{"formula": "NaLiSnS2", "sg": "P4/nmm", "xc": "HSEsol", "net magnetization [μB per atom]": 0.00}
{"formula": "Na2TiTeO6", "sg": "R-3", "xc": "DFT (r2SCAN)", "net magnetization [μB per atom]": 0.00}
{"formula": "trigonal LaSrRbI6", "sg": "No. 149", "xc": "hybrid DFT (HSE06)", "calculated band gap [eV]": 4.47}
{"formula": "monoclinic ReNiO4", "sg": "No. 12", "xc": "DFT (r2SCAN)", "mass per unit volume [g/cm3]": 8.31, "energy above the convex hull of competing phases [meV atom⁻¹]": -7, "atomisation energy per atom [eV per atom]": 5.50}
{"formula": "tetragonal FeTiH3", "sg": "No. 99", "xc": "DFT (r2SCAN)", "net magnetization [μB per atom]": 0.00}
{"formula": "orthorhombic MgBaPoTe", "sg": "No. 24", "xc": "HSEsol", "calculated band gap [eV]": 1.85}
{"formula": "orthorhombic HfLi2N2", "sg": "No. 51", "xc": "DFT (r2SCAN)", "mass per unit volume [g/cm3]": 6.06, "energy above the convex hull of competing phases [meV atom⁻¹]": 105, "atomisation energy per atom [eV per atom]": 5.07}
{"formula": "cubic PtLi", "sg": "No. 227", "xc": "DFT (PBE)", "net magnetization [μB per atom]": 0.00}